amorphous phase of SrTiO3, reaction Sr-O + NH3 → Sr-NH2 + H-O of one molecule with one Sr-O bond, at one 2.61 Å bond picked for a low product, with the attacked Sr bonded to 8 O, and the leaving O to 1 Ti and 3 Sr at angles of 87°, 104° and 159° to the bond, in the product | r2SCAN+rVV10 (remark: a learned potential made the glass; other bonds change too; the attacked bond doesn't fully break) | Sr–O distance for the scissile bond (attacked to departing atom) 2.70 Å | Sr(attacked)–N(molecule) distance 3.10 Å | separation of the migrating hydrogen from the molecule-derived nitrogen 2.83 Å | r(leaving O···transferred H) 0.97 Å